Simulation summary

Calculations on BiAlF6 (space group R-3) with r2SCAN meta-GGA yield an elastic constant C$_{11}$ of 47.0 GPa, an elastic constant C$_{12}$ of -11.3 GPa, an elastic constant C$_{13}$ of 19.0 GPa, an elastic constant C$_{33}$ of 71.4 GPa, an elastic constant C$_{44}$ of 44.9 GPa and an elastic constant C$_{14}$ of -20.7 GPa.

With r2SCAN meta-GGA, we obtain for the zirconium niobium antimonide ZrNb$_2$Sb (space group Cmcm, No. 63) an elastic constant C$_{11}$ of 196 GPa, an elastic constant C$_{12}$ of 82.6 GPa, an elastic constant C$_{13}$ of 129 GPa, an elastic constant C$_{22}$ of 241 GPa, an elastic constant C$_{23}$ of 129 GPa and an elastic constant C$_{33}$ of 194 GPa.